Simulation summary

With HSE06@PBE, we obtain for rhombohedral perovskite AlBiO₃ a calculated direct gap Eg,dir of 4.093 eV.

Calculations on AuCuO₂Tl₂ (C2/m) with DFT (r2SCAN) yield an E_form of -0.45 eV/atom.

With DFT (PBEsol), we obtain for CdCu₂O₄Sn (P-3m1) (pressurized to 4 GPa) a spin polarization near EF of -32.25 % and a maximum spin magnetic moment on a single atom of 0.170 μB.

Calculations on Ir2Cu (I4/mcm) with DFT (PBEsol) yield an atomic volume of 13.5 Å³ per atom.